DFT-PBEsol gives the band of the bend of SiH bonded to three Si (2 modes per cell) at the reacting site before the step BH3(g) + H* → BH2* + H2(g) (at a surface Ge atom next to Si) on H/Si(001)-(2×1) (simulation cell of 2.4 nm²) (remark: not checked against measurements) an infrared intensity (per cell, field normal to the surface) of 0.1 km/mol.
r2SCAN+rVV10 predicts that the band of the O-H stretch of OH bonded to Si (one mode per cell) at the reacting site after the step O-H* + HfCp2Cl2 → O-Hf(C5H5)2Cl* + HCl on hydroxylated α-cristobalite SiO2(101) (single silanols, 4.9 OH/nm²) (simulation cell of 1.6 nm²) (remark: not checked against measurements; the product may have lower forms) has an infrared intensity (per cell, field normal to the surface) of 6.9 km/mol.
r2SCAN+rVV10 gives the band of the bend of OH bonded to two Hf (the 3rd highest in wavenumber of 5 such; 2 modes per cell) at the reacting site after the step O-H* + O-HfCl3* → (O)2HfCl2* + HCl (earlier: HfCl4 binds at O-H and loses Cl as HCl) on a-HfO2 surface at a coverage of 6.7 OH/nm² (simulation cell of 1.2 nm²) (remark: not checked against measurements; one small patch, and a learned potential made the glass; the product may have lower forms) an infrared intensity (per cell, field normal to the surface) of 11 km/mol.
DFT-PBEsol predicts that the band of the antisymmetric N-C stretch of CH3 bonded to N (mixed with the rock of CH3 bonded to N; the higher in wavenumber of 2 such; 3 modes per cell) at the reacting site after the step N-H* + Hf(NMe2)4 → N-Hf(NMe2)3* + HNMe2 on Si3N4 (amorphous, surface NH2: 4.3 nm⁻², surface NH: 4.3 nm⁻²) (simulation cell of 1.2 nm²) (remark: not checked against measurements; one small patch, and a learned potential made the glass; the product may have lower forms; rough, from few k-points) has an infrared intensity (per cell, summed over both in-plane directions) of 160 km/mol.